Simulation summary

hybrid DFT (HSE06) run on monoclinic zirconium dioxide, lanthanum substituting for zirconium (LaZr), charge +2, spin 3/2, about C1 symmetry, nucleus: Zr with 7 O at 2.01 to 2.35 Å, 7.51 Å from the atom with the most spin (remark: a lower, rearranged state exists; the isotropic part is numerically unsure by about 3 MHz; the isotropic part lacks core polarization) finished: isotropic ⁹¹Zr HFCC = 5.07 MHz
HISS run on rhombohedral perovskite LAO, manganese substituting for aluminum (MnAl), spin state with total moment 4 μB for defect charge 0 and 5 μB for defect charge -1 (remark: such barriers missed their lab check, and real ones can be far lower) finished: classical barrier to electron trapping by the defect in charge state 0, from configuration-coordinate curves = 0.05 eV, nonradiative electron capture barrier in the Marcus approximation, charge state 0 before capture = 0.07 eV, Eb (Marcus), hole capture, q = -1 = 0.88 eV
r2SCAN+rVV10 run on B_Si substitution at the coincidence-site-lattice interface between tetragonal MoSi2(110) and a graphene bilayer, solute on the most open Si site, 0.71 nm² per solute atom, 4:13 surface-cell match, 13.9° rotation, graphene strain 2.1% and 1.8% (remark: not checked against measurements; an idealized interface, with no sites tried inside the graphene; the solute relaxes over 1 Å off that site) finished: solute binding energy relative to a substitutional site in bulk MoSi2, negative if bound = -0.15 eV
harmonic transition-state theory on optB88-vdW//rev-vdW-DF2 run on HCOOH(ads) → COOH(ads) + H(ads) on Ir(111) at a Cl precoverage of 7.8 nm⁻², supercell area of 1.03 nm² (remark: the same calculation in rev-vdW-DF2 missed its lab check on clean surfaces' barriers; the layer rearranges into a higher form than its reference, and a lower one may exist; the search may have missed a lower arrangement of the layer) finished: log10 of the forward rate constant in s⁻¹ at 200 °C = 4.5, log10 of the forward rate constant in s⁻¹ at 300 °C = 5.5, log10 of the forward rate constant in s⁻¹ at 400 °C = 6.2, log10 kb (s⁻¹ per site, unit coverages) at 300 °C = 5.0, log10 γ (reaction probability per gas-phase collision with the surface, no blocking by the layer, 300 °C) = -7.2
HSE06 on r2SCAN geometries run on amorphous In-Zn oxide (In:Zn = 2:1), In atom (bonded to 5 O; to 4 O without the defect; 3.36 Å from the defect) at an O vacancy with one H 4.4 Å away (charge -1; as H on metal; the missing O was bonded to 2 In and 2 Zn; the metals nearest to the vacant site are In at 1.8 Å, In at 2.0 Å, Zn at 2.2 Å, Zn at 3.2 Å and In at 3.5 Å) (remark: such values missed their lab check, which had only other elements; a learned potential made the glass; the structure isn't a minimum in HSE06; it may ionize in a larger cell; metals trap two of the electrons, and in HSE06 such forms are almost never as stable as charge +1) finished: C_Q (e²qQ/h) of ¹¹⁵In = -260 MHz
HSE06 on r2SCAN geometries run on amorphous In-Ga-Zn-O (In:Ga:Zn = 1:3:6), Zn atom (bonded to 6 O at 2.08 to 2.46 Å), quenched sample no. 6, free of defects (remark: such values missed their lab check; a learned potential made the glass) finished: ⁶⁷Zn quadrupole coupling constant (C_Q) = -14.8 MHz
hybrid DFT (HSE06) run on As vacancy in the interfacial region between HfO2 and the In-terminated InAs(001) substrate, 8.1 Å into the InAs from interface 1, the upper cation-terminated (001) face of InAs against HfO2, at a site bonded to 4 In, Fermi level at the VBM of InAs, against grey As (remark: one site in one model; includes a wider rearrangement of the stack; not converged with the cell's size; not checked against measurements) finished: ΔEf, charge state -3 = 5.67 eV
optB88-vdW//rev-vdW-DF2 run on Rh(CH2CHCH2)(CO) on Al/Rh-terminated RhAl(110) in the presence of preadsorbed Al(CH3) (4.0 × 10¹⁴ cm⁻²), supercell area of 1.01 nm² (remark: the same calculation in rev-vdW-DF2 missed its lab check on clean surfaces) finished: E_f (vs. Rh(s), CH4(g), H2O(g), H2(g)) = 3.27 eV, E_ads − E_ads(clean surface), positive if weaker = -0.05 eV
HSE06-D3(BJ)//r2SCAN+rVV10 run on bare CaO(100) surface, reaction Ca* + Ga(CH3)3(g) → [1 Ga in Ca's place, with 1 CH3 adsorbed]* + Ca(CH3)2(g) at a top Ca atom (originally bonded to 5 O), 1.37 nm² supercell (remark: not checked against measurements) finished: ΔE of the conversion reaction = 4.24 eV
DFT-PBEsol run on Pca2₁ Hf0.5Zr0.5O2 with Ge on 3.12% and Ce on 3.12% of the cation sites, 0 GPa, Hf15Zr15GeCeO64 quasirandom supercell, single configuration finished: εr^S (static, mean) = 24.9, ε11^S (static, a = long axis) = 21.5, clamped static relative permittivity along b = 27.2, κ along the polar axis c (static, fixed strain) = 26.1
LAK on r2SCAN geometries run on a-InGaO (In:Ga = 3:1), In atom (neighbours O at 2.07, 2.11, 2.12 and 2.14 Å; H at 1.88 Å; nearest metal Ga at 3.04 Å; 1.88 Å from the defect) at an O vacancy holding one H (charge +1; as H on metal; the missing O was bonded to 4 In; nearest metals In at 2.0 Å, In at 2.2 Å, In at 2.4 Å, In at 2.6 Å and In at 3.3 Å) (remark: such values missed their lab check, which had only other elements; a learned potential made the glass; the sign means little, as η is near 1) finished: C_Q (e²qQ/h) of ¹¹⁵In = -236 MHz, quadrupolar asymmetry parameter ηQ = 0.92
r2SCAN-D4//ωB97X-D3(BJ) run on gas-phase dissociation Sc(NH2)(NEtMe)2 → Sc(NEtMe)2 + NH2 (remark: not checked against measurements) finished: 0 K bond dissociation energy = 4.13 eV
ωB97M-V//ωB97X-D3(BJ) run on protonolysis reaction Ga(C2H5)3(g) + CH3CH2OH(g) → Ga(CH3CH2O)(C2H5)2(g) + C2H6(g) finished: 298 K reaction enthalpy = -93.8 kJ mol⁻¹, Gibbs free energy of reaction at 100 °C and 1 bar = -88.3 kJ mol⁻¹, Gibbs free energy of reaction at 200 °C and 1 bar = -86.4 kJ mol⁻¹, Gibbs free energy of reaction at 300 °C and 1 bar = -84.4 kJ mol⁻¹, Gibbs free energy of reaction at 400 °C and 1 bar = -82.3 kJ mol⁻¹
LAK on r2SCAN geometries run on amorphous In-Ga-Zn-O (In:Ga:Zn = 3:2:1), O atom (of a hydroxyl; neighbours Ga at 2.05 Å (which has 5 O), In at 2.25 Å (3 O), In at 2.28 Å (6 O); H at 1.021 Å; 1.02 Å from the defect) at interstitial H (charge -1; as a hydroxyl; nearest metals Ga at 2.3 Å, Ga at 2.5 Å, In at 2.6 Å, In at 3.1 Å and In at 3.2 Å) (remark: such values missed their lab check; a learned potential made the glass; metals trap two of the electrons, and in HSE06 such forms are almost never as stable as charge +1; includes a lasting rearrangement of the glass; the sign means little, as η is near 1) finished: nuclear quadrupole coupling constant C_Q of ¹⁷O = -5.38 MHz, quadrupolar asymmetry parameter ηQ = 0.84
DFT (r2SCAN) run on Hf at the Σ13 (510)[001] symmetric tilt grain boundary in bcc Mo, substituting for Mo 1.3 Å from the boundary plane, one solute atom per 0.76 nm² (remark: this method missed its lab check) finished: energy of the segregated solute minus that of the solute on a substitutional site in bulk Mo = 0.24 eV
ωB97M-V//ωB97X-D3(BJ) run on gas-phase abstraction Cu(P(CH3)3)(acac) + H → Cu(P(CH2)(CH3)2)(acac) + H2, acac: acetylacetonate (remark: this method missed its lab check on activation energies) finished: ΔH‡ (298 K, doublet path, vs. separated reactants) = 35.1 kJ mol⁻¹